When GeSi5 (space group P2/c, No. 13) (biaxially strained by +3% in the (001) plane) is calculated with r2SCAN (remark: doubtful: the gap is so narrow that the bands may be inverted), the harmonic average of the effective mass of holes over crystal directions is 0.190 m0.
When Al3Ga4P6As (space group R3m, No. 160) is calculated with r2SCAN, the harmonic average of the effective mass of holes over crystal directions is 0.289 m0.